Computed values

Compound; Space group; lab value; Theory; Result
Ta1 W4; #139; Ta0.20W0.80 (alloy, A2 (bcc), Im-3m): Debye temperature 354 K (calorimetric, low-temperature limit); PET-OMAD-S (machine-learned potential); "elastic constant C44 110.2 GPa; Poisson's ratio (Hill average) 0.325; longitudinal speed of sound in a polycrystal 4.645 km/s; transverse speed of sound in a polycrystal 2.367 km/s; elastic Debye temperature 313.0 K"
Li2Cd2PAs; R3m; -; DFT (LDA); computed smallest direct gap 0.350 eV
Cu1 Pt6 Sb1; #225; -; DFT (r2SCAN); "lattice constant a 7.915 Å; density 18.16 g/cm³; mean distance to the nearest neighbour 2.798 Å"
Hf1 N2 Nb2 Ti1; #6; -; DFT-PBEsol; energy of formation -1.23 eV/atom